Computed values

| Crystal | Symmetry | Case | Functional | Remark | Electron effective mass [m_e] |
|---|---|---|---|---|---|
| ScPbPI$_{2}$ | P$\bar{6}$m2 | - | r²SCAN+rVV10 | - | 0.89 |
| cubic ZrO2 | Fm-3m | - | GGA-PBE | - | 0.82 |
| ordered In$_{0.5}$GaAl$_{0.5}$O$_{3}$ | R3 | ε$_{biax}$ = -3% in the (0001) plane | PBE+D3 | - | 0.27 |
| ordered Ge$_{0.7}$Si$_{0.3}$ | R3m | - | GGA-PBEsol | doubtful | 0.04 |